Calculated properties

TiZr₂N₃ (P-3m1, trigonal) | rev-vdW-DF2 | average volume per atom 11.2 Å3/atom
SnSi7 (P3m1), +2% biaxial strain in the (0001) plane | GFN1-xTB (tight binding) | average volume per atom 23.7 Å3/atom
pyrochlore Zr₂Lu₂O₇ (Fd-3m, cubic) | DFT-PBE | average volume per atom 12.9 Å3/atom
Cu₆Ni₂Pt₃Co (Pmm2, orthorhombic), -2.4% biaxial strain in the (100) plane | EAM (force field) | average volume per atom 11.5 Å3/atom